hexagonal LiI (lithium iodide) (P6<sub>3</sub>/mmc) by hybrid DFT (HSE06) => calculated minimum direct band gap 5.27 eV [experiment: LiI (Fm-3m): band gap = 6.0 eV]
monoclinic Ba<sub>2</sub>Mg<sub>3</sub>O<sub>5</sub> (C2/m) by DFT (r2SCAN) => calculated minimum direct band gap 3.94 eV
monoclinic CsK<sub>2</sub>Si<sub>2</sub>NH<sub>4</sub>F<sub>20</sub> (P2<sub>1</sub>) by hybrid DFT (HSE06) => calculated minimum direct band gap 6.63 eV
GeRu2O7 (Fmmm) by r²SCAN+rVV10 => calculated minimum direct band gap 0.83 eV
CuZnAuS2 (R3m) by hybrid DFT (HSE06) => calculated minimum direct band gap 0.86 eV
triclinic Li<sub>27</sub>Mg<sub>6</sub>Mn<sub>5</sub>N<sub>22</sub> (P1) by r²SCANh => calculated minimum direct band gap 0.64 eV, ρ 2.57 g/cm3, formation energy ΔE<sub>cp</sub> relative to the most competing phases 44 meV/atom
MgCdGe2P4 (Pc) by hybrid DFT (HSE06) => calculated minimum direct band gap 2.24 eV, ρ 3.78 g/cm3, formation energy ΔE<sub>cp</sub> relative to the most competing phases 2 meV/atom
monoclinic Mg<sub>4</sub>W<sub>2</sub>O<sub>9</sub> (C2/c) by r²SCAN+U => calculated minimum direct band gap 1.66 eV
orthorhombic NaMn<sub>3</sub>CrSe<sub>5</sub> (Ama2) by hybrid DFT (HSE06) => calculated minimum direct band gap 1.34 eV
triclinic Te<sub>2</sub>Se<sub>2</sub>O<sub>3</sub> (P1) by r²SCAN+rVV10 => calculated minimum direct band gap 1.34 eV
tetragonal MnSiO<sub>4</sub> (I4<sub>1</sub>md) by DFT (r2SCAN) => calculated minimum direct band gap 1.49 eV
monoclinic FePdSnGeS<sub>4</sub> (P2<sub>1</sub>) by r²SCAN+rVV10 => calculated minimum direct band gap 0.65 eV